{"formula": "gaseous Re(NMe2)", "case": "name: (dimethylamido)rhenium", "xc": "ωB97M-V//ωB97X-D3(BJ)", "change in anion energy upon geometry optimization from the neutral structure [eV]": -0.26}
{"formula": "gaseous Ir(CO)(CNMe)", "case": "name: carbonyl(methyl isocyanide)iridium", "xc": "ωB97M-V//ωB97X-D3(BJ)", "change in anion energy upon geometry optimization from the neutral structure [eV]": -0.79}
{"formula": "gaseous Mo(NtBu)H", "case": "name: (tert-butylimido)hydridomolybdenum", "xc": "ωB97M-V//ωB97X-D3(BJ)", "remark": "a ground state's spin is unsure", "change in anion energy upon geometry optimization from the neutral structure [eV]": -0.04}
{"formula": "gaseous MoClBr4", "case": "name: tetrabromochloromolybdenum", "xc": "ωB97M-V//ωB97X-D3(BJ)", "change in anion energy upon geometry optimization from the neutral structure [eV]": -0.77}
{"formula": "gaseous GaCl2(OiPr)", "case": "name: dichloro(isopropoxo)gallium", "xc": "ωB97M-V//ωB97X-D3(BJ)", "change in anion energy upon geometry optimization from the neutral structure [eV]": -1.43}
{"formula": "gaseous RuBr", "case": "name: ruthenium monobromide", "xc": "ωB97M-V//ωB97X-D3(BJ)", "remark": "not a one-electron transition, so may not be a spectrum's first strong band", "change in anion energy upon geometry optimization from the neutral structure [eV]": -0.07}
{"formula": "gaseous BH2", "case": "name: boron dihydride", "xc": "ωB97M-V//ωB97X-D3(BJ)", "remark": "a ground state's spin is unsure", "change in anion energy upon geometry optimization from the neutral structure [eV]": 0.00}
{"formula": "gaseous MoCp(CO)2", "case": "name: dicarbonyl(cyclopentadienyl)molybdenum", "xc": "ωB97M-V//ωB97X-D3(BJ)", "change in anion energy upon geometry optimization from the neutral structure [eV]": -0.21}
{"formula": "gaseous SeCl(OiPr)", "case": "name: chloro(isopropoxo)selenium", "xc": "ωB97M-V//ωB97X-D3(BJ)", "change in anion energy upon geometry optimization from the neutral structure [eV]": -1.59}
{"formula": "gaseous NiOI", "case": "name: iodooxonickel", "xc": "ωB97M-V//ωB97X-D3(BJ)", "change in anion energy upon geometry optimization from the neutral structure [eV]": -0.03}
{"formula": "gaseous MoF3", "case": "name: molybdenum trifluoride", "xc": "ωB97M-V//ωB97X-D3(BJ)", "remark": "a ground state's spin is unsure", "change in anion energy upon geometry optimization from the neutral structure [eV]": -0.13}
{"formula": "gaseous LiMe", "case": "name: methyllithium", "xc": "ωB97M-V//ωB97X-D3(BJ)", "remark": "more diffuse functions might bind the anion more", "change in anion energy upon geometry optimization from the neutral structure [eV]": -0.01}
{"formula": "gaseous Sn(CH2tBu)Cl3", "case": "name: trichloro(neopentyl)tin", "xc": "ωB97M-V//ωB97X-D3(BJ)", "change in anion energy upon geometry optimization from the neutral structure [eV]": -1.49}
{"formula": "gaseous NiMe", "case": "name: methylnickel", "xc": "ωB97M-V//ωB97X-D3(BJ)", "remark": "a ground state's spin is unsure", "change in anion energy upon geometry optimization from the neutral structure [eV]": -0.02}
{"formula": "gaseous IrCp(OH2)", "case": "name: aqua(cyclopentadienyl)iridium", "xc": "ωB97M-V//ωB97X-D3(BJ)", "remark": "a ground state's spin is unsure; spin-contaminated", "anion relaxation energy, E(relaxed) − E(at neutral geometry), for an anion in loosely bound fragments [eV]": -0.45}
{"formula": "gaseous Ru(PH3)", "case": "name: (phosphine)ruthenium", "xc": "ωB97M-V//ωB97X-D3(BJ)", "remark": "a species has a lower, rearranged form; a ground state's spin is unsure; spin-contaminated", "change in anion energy upon geometry optimization from the neutral structure [eV]": -0.03}